| Crystal | Space group | Case | Functional | Remark | Result |
|---|---|---|---|---|---|
| amorphous In-Zn oxide (In:Zn = 5:1) | - | Zn atom (neighbours O at 1.96, 2.02 and 2.08 Å; H at 1.68 Å; nearest metal Zn at 2.79 Å; 1.68 Å from the defect) at an O vacancy holding one H (charge +1; as H on metal; the missing O was bonded to 4 In and 1 Zn; nearest metals Zn at 1.9 Å, In at 2.4 Å, In at 2.6 Å, In at 2.8 Å and In at 2.8 Å) | r2SCAN meta-GGA | not checked against measurements; a learned potential made the glass; without the cell's charged background, about 0.2 eV higher per unit of positive charge; with the core hole its sign may differ | initial-state Zn 1s binding energy relative to the average for zinc in the defect-free film 0.88 eV; Zn 1s binding energy shift without final-state effects, relative to the same atom in the absence of the defect 0.95 eV |
| InGaZnO4 | P2/m | Hg_Ga, cation-ordered supercell, global-minimum configuration found per charge state | HSE06 hybrid DFT | not checked against measurements | algebraically smallest eigenvalue of Pij, the elastic dipole tensor, in the +1 charge state with EF at the valence-band edge (positive if the crystal expands) 11.4 eV; P2 (principal elastic dipole components ordered P1 ≤ P2 ≤ P3, positive = expansive), q = +1, EF = E_VBM 12.4 eV; largest principal elastic dipole component, q = +1, Fermi level referenced to and set at the VBM (positive sign for lattice dilation) 13.7 eV |